First-principles data

Formula, Symmetry, Case, Method, Result
ordered Zr0.8Ti0.2C(100), C2/m, film 9.5 angstroms in thickness, PW91, electronic density of states near the Fermi level (within about 0.2 eV) 0.470 states/eV per atom
FeNi(100), Pmmn, film 5.0 angstroms in thickness, r2SCAN, calculated bandgap 0.00 eV